First-principles data

Ni3Pb (I4/mmm); AM05; calculated E_gap: 0.0 eV
TaN (I4_1md), +2.4% biaxial strain in (001), no Poisson relaxation; HSE06; calculated E_gap: 1.1 eV [lab value: unstrained TaN (ε, hexagonal, P-62m): band gap 0 eV (a metal, no gap)]